At the DFT (LDA) level, Ga(P)[0] (site 2 of 2) in Ga2PAs [R3m, #160] (32-atom cell, from the pure elements) (remark: doubtful: it includes the strain energy of another functional's geometry) shows a formation enthalpy of 2.02 eV.
According to PET-OMat-S (machine-learned potential), a neutral Te interstitial in HfTe2 [P-3m1] (27-atom cell, Hf-rich) (remark: doubtful: it includes the strain energy of another functional's geometry) has a formation enthalpy of 4.70 eV.
At the r2SCAN+D3(BJ) level, v(As)[0] (site 2 of 5) in In7P2As5 [R3m, #160] (42-atom cell, from the pure elements) (remark: doubtful: it includes the strain energy of another functional's geometry) shows a formation enthalpy of 3.06 eV.
According to SevenNet-l3i5 (machine-learned potential), Ni(Co)[0] (site 2 of 2) in Co3NiSi8 [Cmmm, #65] (24-atom cell, from the pure elements) has a formation enthalpy of 0.44 eV.
At the DFT (LDA) level, v(Sb)[0] (site 2 of 2) in AlGaAsSb [Pm, #6] (32-atom cell, from the pure elements) shows a formation enthalpy of 2.15 eV.
According to DFT-r2SCAN, a neutral N vacancy in TiHfCN [R3m] (28-atom cell, from the pure elements) has a formation enthalpy of 3.27 eV.
At the DFT-r2SCAN level, a neutral In vacancy in InAl2Sb3 [Cm] (30-atom cell, from the pure elements) shows a formation enthalpy of 3.01 eV.
According to DFT-PBEsol, a neutral Sb vacancy (next to 2 Ga and 2 In) in GaIn3Sb4 [Amm2] (32-atom cell, from the pure elements) has a formation enthalpy of 2.43 eV.
According to DFT-r2SCAN, Sc(In)[0] in Sc3InN4 [I4/mmm, #139] (32-atom cell, from the pure elements) has a formation enthalpy of -4.81 eV.
At the optB86b-vdW level, v(Se)[0] in Zn2SSe [P-4m2, #115] (under +3% of biaxial strain in the (001) plane, 32-atom cell, from the pure elements) (remark: doubtful: it includes the strain energy of another functional's geometry) shows a formation enthalpy of 3.64 eV.
According to DFT-r2SCAN, a neutral Te vacancy (site 3 of 6) in CdZn5Te6 [P1] (24-atom cell, from the pure elements) has a formation enthalpy of 3.45 eV.
According to DFT (LDA), v(Cd)[0] (site 2 of 2) in Cd2ZnS3 [Cmc21, #36] (24-atom cell, from the pure elements) (remark: doubtful: it includes the strain energy of another functional's geometry) has a formation enthalpy of 4.36 eV.